We ran SevenNet-0 (machine-learned potential) on In3Ga3N5As (P3m1, #156) and found that its modulus of rigidity (Hill average) is 32.57 GPa, its Young's modulus (Voigt–Reuss–Hill average) is 86.63 GPa, its C11 is 124.8 GPa, its C12 is 60.94 GPa, its C13 is 60.92 GPa and its C33 is 151.4 GPa. When AuNi2InSb (P3m1, #156) is calculated with PET-OMat-S (machine-learned potential), the modulus of rigidity (Hill average) is 34.56 GPa, the Young's modulus (Voigt–Reuss–Hill average) is 93.84 GPa, the C11 is 158.3 GPa, the C12 is 102.2 GPa, the C13 is 74.92 GPa and the C33 is 169.8 GPa. We ran PET-OMAD-S (machine-learned potential) on ScCuSSe (C2/m) and found that its modulus of rigidity (Hill average) is 33.70 GPa, its Young's modulus (Voigt–Reuss–Hill average) is 86.76 GPa, its Poisson's ratio (Hill) is 0.287, its aggregate compressional wave velocity VP is 4.835 km/s, its speed of sound (shear waves, polycrystal) is 2.641 km/s and its Debye temperature from elastic constants is 329.4 K. We ran optPBE-vdW on ZnAl2SiN4 (I-42m, #121) (with the lattice vectors of ZnAl2GeN4) and found that its modulus of rigidity (Hill average) is 116.3 GPa, its Young's modulus (Voigt–Reuss–Hill average) is 278.8 GPa, its C11 is 249.2 GPa, its C12 is 103.2 GPa and its C13 is 106.6 GPa. We ran PET-OMAD-S (machine-learned potential) on NaScO2 (P63/mmc) and found that its modulus of rigidity (Hill average) is 64.16 GPa, its Young's modulus (Voigt–Reuss–Hill average) is 159.5 GPa, its C11 is 265.8 GPa, its C12 is 65.23 GPa, its C13 is 26.08 GPa and its C33 is 188.3 GPa. When Pd3CoPtNi5 (Pm) is calculated with EAM (force field), the modulus of rigidity (Hill average) is 52.84 GPa, the Young's modulus (Voigt–Reuss–Hill average) is 143.4 GPa, the Poisson's ratio (Hill) is 0.357, the aggregate compressional wave velocity VP is 4.546 km/s, the speed of sound (shear waves, polycrystal) is 2.146 km/s and the Debye temperature from elastic constants is 309.4 K. When Mn2Pt5Co (P3m1) is calculated with SevenNet-l3i5 (machine-learned potential), the modulus of rigidity (Hill average) is 30.76 GPa, the Young's modulus (Voigt–Reuss–Hill average) is 84.63 GPa, the C11 is 169.5 GPa, the C12 is 114.6 GPa, the C13 is 79.35 GPa and the C33 is 147.9 GPa. We ran MACE-MPA-0 (machine-learned potential) on Fe4Ni3Pt2 (Imm2, #44) and found that its modulus of rigidity (Hill average) is 76.51 GPa, its Young's modulus (Voigt–Reuss–Hill average) is 202.1 GPa, its Poisson's ratio (Hill) is 0.321, its aggregate compressional wave velocity VP is 5.019 km/s, its speed of sound (shear waves, polycrystal) is 2.578 km/s and its Debye temperature from elastic constants is 368.9 K. We ran MACE-MPA-0 (machine-learned potential) on Ca4Zn2N2BiSb (P4/mmm) and found that its modulus of rigidity (Hill average) is 36.85 GPa, its Young's modulus (Voigt–Reuss–Hill average) is 91.03 GPa, its C11 is 97.40 GPa, its C12 is 21.58 GPa, its C13 is 41.89 GPa and its C33 is 119.5 GPa. We ran SevenNet-0 (machine-learned potential) on TaNiGe (Imm2) and found that its modulus of rigidity (Hill average) is 29.13 GPa, its Young's modulus (Voigt–Reuss–Hill average) is 82.70 GPa, its energy per atom referenced to the Pnma structure is 81.19 meV atom⁻¹, its Poisson's ratio (Hill) is 0.419, its aggregate compressional wave velocity VP is 4.195 km/s and its speed of sound (shear waves, polycrystal) is 1.562 km/s. When RbYBiH (R3m, #160) (with the lattice vectors of RbInBiH) is calculated with PBEsol, the modulus of rigidity (Hill average) is 6.41 GPa, the Young's modulus (Voigt–Reuss–Hill average) is 17.82 GPa, the C11 is 31.51 GPa, the C12 is 25.54 GPa and the C13 is 21.65 GPa. When CaCuAs (I41md, #109) is calculated with MACE-MPA-0 (machine-learned potential), the modulus of rigidity (Hill average) is 33.42 GPa, the Young's modulus (Voigt–Reuss–Hill average) is 85.42 GPa, the C11 is 108.9 GPa, the C12 is 30.29 GPa, the C13 is 41.69 GPa and the C33 is 138.8 GPa. When Rb2MgCdF6 (Fm-3m) is calculated with vdW-DF-cx, the modulus of rigidity (Hill average) is 34.88 GPa, the Young's modulus (Voigt–Reuss–Hill average) is 88.20 GPa, the C11 is 123.0 GPa, the C12 is 32.00 GPa and the C44 is 29.17 GPa. When MgTiF6 (magnesium hexafluorotitanate) (R-3, #148) is calculated with HSE06 (remark: doubtful: the cell may not be fully relaxed), the modulus of rigidity (Hill average) is 39.64 GPa, the Young's modulus (Voigt–Reuss–Hill average) is 93.34 GPa, the C11 is 94.28 GPa, the C12 is 5.65 GPa, the C13 is 36.28 GPa and the C33 is 95.91 GPa. When MoRh5 (Cmmm, #65) is calculated with SevenNet-l3i5 (machine-learned potential), the modulus of rigidity (Hill average) is 86.28 GPa, the Young's modulus (Voigt–Reuss–Hill average) is 232.2 GPa, the Poisson's ratio (Hill) is 0.346, the aggregate compressional wave velocity VP is 5.600 km/s, the speed of sound (shear waves, polycrystal) is 2.720 km/s and the Debye temperature from elastic constants is 373.2 K. We ran PET-MAD-S 1.6 (machine-learned potential) on Cu3Sc3SiSe8 (P-4, #81) and found that its modulus of rigidity (Hill average) is 9.35 GPa, its Young's modulus (Voigt–Reuss–Hill average) is 26.35 GPa, its C11 is 60.86 GPa, its C12 is 36.92 GPa, its C13 is 46.49 GPa and its C33 is 58.16 GPa. When GaAl6BN8 (P3m1, #156) is calculated with PET-OMat-S (machine-learned potential), the modulus of rigidity (Hill average) is 80.28 GPa, the Young's modulus (Voigt–Reuss–Hill average) is 211.9 GPa, the C11 is 295.5 GPa, the C12 is 194.3 GPa, the C13 is 95.13 GPa and the C33 is 405.1 GPa. We ran PET-OMat-S (machine-learned potential) on Pt5Pd (P4/mmm) and found that its modulus of rigidity (Hill average) is 43.59 GPa, its Young's modulus (Voigt–Reuss–Hill average) is 123.0 GPa, its C11 is 305.9 GPa, its C12 is 171.7 GPa, its C13 is 217.0 GPa and its C33 is 258.5 GPa. When SnPd3Te2Se6 (P1, #1) is calculated with PET-OMAD-S (machine-learned potential), the modulus of rigidity (Hill average) is 24.57 GPa, the Young's modulus (Voigt–Reuss–Hill average) is 64.27 GPa, the Poisson's ratio (Hill) is 0.308, the aggregate compressional wave velocity VP is 3.436 km/s, the speed of sound (shear waves, polycrystal) is 1.811 km/s and the Debye temperature from elastic constants is 216.6 K. We ran MACE-MPA-0 (machine-learned potential) on V8CrRe (C2/m) and found that its modulus of rigidity (Hill average) is 64.83 GPa, its Young's modulus (Voigt–Reuss–Hill average) is 177.4 GPa, its Poisson's ratio (Hill) is 0.368, its aggregate compressional wave velocity VP is 6.224 km/s, its speed of sound (shear waves, polycrystal) is 2.843 km/s and its Debye temperature from elastic constants is 401.9 K. We ran PET-OMAD-S (machine-learned potential) on Zr4TaC3N2 (R-3m, #166) and found that its modulus of rigidity (Hill average) is 153.8 GPa, its Young's modulus (Voigt–Reuss–Hill average) is 381.1 GPa, its C11 is 436.5 GPa, its C12 is 132.2 GPa, its C13 is 160.0 GPa and its C33 is 409.6 GPa. We ran SevenNet-0 (machine-learned potential) on Ba2SiS4 (barium thiosilicate) (Ama2, #40) and found that its modulus of rigidity (Hill average) is 9.34 GPa, its Young's modulus (Voigt–Reuss–Hill average) is 25.36 GPa, its Poisson's ratio (Hill) is 0.358, its aggregate compressional wave velocity VP is 3.461 km/s, its speed of sound (shear waves, polycrystal) is 1.629 km/s and its Debye temperature from elastic constants is 177.6 K. We ran PET-OMat-S (machine-learned potential) on Mn2TiS4 (Cm, #8) and found that its modulus of rigidity (Hill average) is 47.52 GPa, its Young's modulus (Voigt–Reuss–Hill average) is 103.7 GPa, its Poisson's ratio (Hill) is 0.091, its aggregate compressional wave velocity VP is 4.945 km/s, its speed of sound (shear waves, polycrystal) is 3.317 km/s and its Debye temperature from elastic constants is 430.7 K. We ran SevenNet-0+D3(BJ) (machine-learned potential) on In2BiP (P-4m2, #115) (remark: doubtful: it relaxed to a cell whose proportions differ from the given one's by over 8%) and found that its modulus of rigidity (Hill average) is 7.70 GPa, its Young's modulus (Voigt–Reuss–Hill average) is 21.74 GPa, its C11 is 51.04 GPa, its C12 is 31.69 GPa, its C13 is 36.87 GPa and its C33 is 57.15 GPa.